| crystal | case | method | remark | ¹⁷O quadrupole coupling C_Q (eQV_zz/h) [MHz] |
|---|---|---|---|---|
| InGaZnO4 in a low-density amorphous state at 4.75 g/cm³ | O atom (bonded to 2 Ga and 1 Zn at 1.81 to 1.98 Å), defect-free, quenched sample 5 | LAK on r2SCAN geometries | such values missed their lab check; a learned potential made the glass | 4.92 |